Calculated properties

clean (110) surface of molybdenum, dicarbonyl(methylcyclopentadienyl)(nitrosyl)molybdenum adsorbed, 1.12 nm² cell | r2SCAN+rVV10 (remark: the adsorbed molecule has a nearly broken bond) | closest N···Mo contact, N of the molecule to Mo of the surface 2.09 Å | closest C···Mo contact, C of the molecule to Mo of the surface 2.18 Å | closest O···Mo contact, O of the molecule to Mo of the surface 2.08 Å | adsorption-induced elongation of the molecule's longest-stretched N-O bond 24 % | Bader net charge of the adsorbate -2.99 e